## Cu2Au12Zn5 in C2/m
DFT-r2SCAN results
bare plasma frequency ω_pl: 5.58 eV
rms Fermi velocity ⟨v_F²⟩^(1/2): 8.32 ×10⁵ m/s
figure of merit ρ_0λ: 14.2 ×10⁻¹⁶ Ω m²
minimum unscreened plasma frequency: 5.08 eV
maximum plasma frequency: 5.96 eV
ρ_0λ along the best axis: 13.0 ×10⁻¹⁶ Ω m²